ZnBe$_{2}$Se$_{3}$ [Cc, No. 9]
functional: DFT-HSE06
calculated band gap E$_{g}$: 3.53 eV

Zn$_{3}$BeSe$_{4}$ [P-43m, No. 215]
functional: derived from DFT (r2SCAN)
starting DFT (r2SCAN) gap for G0W0: 2.54 eV

BaSiN$_{2}$ [Cmce, No. 64]
functional: the RPA on formation and cohesion (on r2SCAN's orbitals)
RPA cohesive energy: 5.24 eV atom⁻¹
ΔE$_{f}$^RPA: -1.294 eV atom⁻¹

TiFePd6 [P4/mmm]
functional: DFT-r2SCAN
maximum local magnetic moment: 3.64 μB
saturation magnetic polarisation J$_{s}$: 0.46 T
absolute spin polarisation at the Fermi level: 20 %
E(lowest non-FM order) − E(FM): 8 meV per magnetic atom

VMnGa$_{5}$ (310) [Cmmm, No. 65]
functional: DFT-r2SCAN
γ$_{surf}$: 1.12 J/m²

alpha-LiGaO2 [R-3m]
functional: DFT-r2SCAN
E$_{form}$: -2.18 eV atom⁻¹

antiperovskite Cr$_{3}$AsN
functional: DFT-r2SCAN
shear elastic modulus: 97 GPa
Young's modulus of elasticity: 240 GPa

Fe19Si12O48 [P-1]
functional: r2SCAN+U+rVV10
maximum local magnetic moment: 4.00 μB
saturation magnetic polarisation J$_{s}$: 0.03 T
E(lowest non-FM order) − E(FM): -60 meV per magnetic atom